## Ta2Nb5 [R-3m]
LDA results
theoretical energy band gap: 0.0 eV

## BGa5N6 [P3m1]
AM05 results
electron effective mass m*: 0.22 mₑ

## TiNiSi [P63mc]
PET-OMat-S (machine-learned potential) results
bulk elastic modulus: 162 GPa

## AgI6LaLi2 [P-3m1]
PET-MAD-S 1.6 (machine-learned potential) results
elastic tensor component C11: 17.41 GPa
elastic tensor component C12: 14.54 GPa
elastic tensor component C13: 5.86 GPa
elastic tensor component C33: 17.66 GPa
elastic tensor component C44: -0.45 GPa